Simulation summary

Crystal, Space group, System, Method, Remark, Result
orthorhombic V6Ni3Pt, "Amm2, orthorhombic", -, r2SCAN meta-GGA, doubtful: the cell and its end members may not have kept one structure, energy of mixing from V3Ni2 and V3Pt2 in the I4/mmm structure -6.606 meV/atom
monoclinic Sc6AsS5, "C2/m, monoclinic", -, DFT (PBEsol), -, volume 17.5 Å³/atom
hexagonal YGaO3, "P6_3cm, hexagonal", -, DFT-LDA, -, calculated widest gap near the Fermi level 2.999 eV; calculated gap between filled and empty levels 2.999 eV
orthorhombic Sr3Zn11, "Immm, orthorhombic", -, HSE06 hybrid DFT, -, formation energy -0.18 eV/atom
tetragonal Sr4CaCdN2Bi2, "P4/mmm, tetragonal", -, DFT (PBEsol), -, formation energy -0.84 eV/atom
rhombohedral Au7Ag6, "R-3m, rhombohedral", -, HSE06 hybrid DFT, -, calculated band gap 0.00 eV
tetragonal Ru3Pt5, "P4/mmm, tetragonal", "(110) surface, d_slab = 7.7 Å", HSE06 hybrid DFT, doubtful: it includes the strain energy of another functional's geometry, surface energy 2.50 J/m2
Y2HfRh2, P4/mbm, "(100) surface, 10.4 Å film", DFT (PBEsol), -, calculated band gap 0.00 eV
tetragonal YScSn, "P4/nmm, tetragonal", -, r2SCAN meta-GGA, -, formation energy -0.78 eV/atom
orthorhombic V3Ru, "Cmcm, orthorhombic", "(001) surface, d_slab = 4.2 Å", r2SCAN meta-GGA, -, density of states within about 0.2 eV of the Fermi level 1.391 states/eV per atom
rhombohedral Co4Pt2Cu, "R-3m, rhombohedral", "(11-20) surface, d_slab = 5.2 Å", DFT (PBEsol), -, work function 4.76 eV
C15 TiCo2, Fd-3m, "Al substituting for Ti, 1 in 8", r2SCAN+rVV10, -, substitution energy 0.16 eV
cubic hafnium metal, "Im-3m, cubic", -, r2SCAN meta-GGA, -, density of states within about 0.4 eV of the Fermi level 1.857 states/eV per atom; elastic constant C11 62.83 GPa; elastic constant C12 123.2 GPa; elastic constant C44 56.87 GPa
Sc4Zr5, I4/mmm, "(110) surface, 13.5 Å film", r2SCAN+D3(BJ)+SOC, -, density of states within about 0.2 eV of the Fermi level 1.410 states/eV per atom
tetragonal Nb2Cr, "I4/mmm, tetragonal", "neutral chromium vacancy, 27-atom simulation cell", SOGGA, -, density of states within about 0.4 eV of the Fermi level 1.094 states/eV per atom
Ta2W2S3Se5, P3m1, "neutral Se-on-S antisite (site 2 of 3), 36-atom cell, from the pure elements", PET-OMat-S (machine-learned potential), doubtful: it includes the strain energy of another functional's geometry, formation energy 0.35 eV
GaAl4N5, I4/m, "(110) surface, 13.7 Å film", r2SCAN+D4, -, surface energy 2.63 J/m2
monoclinic Ca2AgAu3Si2S8, "P2, monoclinic", -, r2SCAN meta-GGA, -, formation energy -0.91 eV/atom
Nb2AlC MAX phase, P63/mmc, "Sn substituting for Al, 25% Sn", PBEsol+DMFT, -, largest lasting moment of a d shell in the paramagnet 0.083 μB; largest instantaneous moment of a d shell 1.703 μB
Nb2Rh3Zn, P4/mmm, -, r2SCAN+SOC, -, calculated band gap 0.00 eV
monoclinic In6SnP4As2Sb, "C2, monoclinic", near pair, r2SCAN meta-GGA, doubtful: the reference from which the result counts may be unsound, interaction energy of the pair (negative for attraction) -0.098 eV
VPt3S2Se6, -, two-dimensional structure, HSE06 hybrid DFT, -, electron affinity 4.87 eV
tetragonal ScPdAg, "I4mm, tetragonal", -, vdW-DF-cx, -, density of states within about 0.2 eV of the Fermi level 0.614 states/eV per atom; mean Fermi velocity 4.126 10⁵ m/s
monoclinic TlNbOF4, "C2, monoclinic", -, r2SCAN meta-GGA, without LO-TO splitting, highest zone-center phonon frequency 742 cm-1
orthorhombic HfNiGe, "Pnma, orthorhombic", "(100) surface, d_slab = 12.9 Å", r2SCAN meta-GGA, -, mean distance to the nearest neighbour 2.473 Å; distance between the film's outermost nuclei 12.63 Å; shortest distance between two atoms 2.306 Å
monoclinic Sb2AsS2, "C2/m, monoclinic", "chromium dopant on an antimony site (3-fold site), sublattice concentration 1/12", rVV10, -, net spin moment of the cell 2.997 μB; largest spin moment on one atom 2.783 μB
Cu3Au-type PtNi3, -, "(311) surface, d_slab = 4.3 Å", HSE06 hybrid DFT, doubtful, net magnetic moment 0.90 μB/atom
trigonal ordered CdTe0.125Se0.5S0.375, "P3m1, trigonal", -, DFT (PBEsol), -, mean electron effective mass 0.07 m_e
tetragonal zirconium silicon sulfide, "P4/nmm, tetragonal", "arsenic dopant on a silicon site, sublattice concentration 1/8", PET-OMat-S (machine-learned potential), -, substitution energy 0.08 eV
monoclinic AgCu8In3, "Cm, monoclinic", "neutral indium vacancy (next to 1 Ag, 12 Cu and 3 In), 36-atom simulation cell", r2SCAN meta-GGA, -, density of states within about 0.4 eV of the Fermi level 0.345 states/eV per atom
Fe2NiTe2, Ibam, "sheet, 2 layers", HSE06+D3(BJ), -, net magnetic moment 1.57 μB/atom
triclinic Ta2AgF12, "P-1, triclinic", "two-dimensional structure, thickness of 2 layers", SOGGA, -, density of states within about 0.2 eV of the Fermi level 0.375 states/eV per atom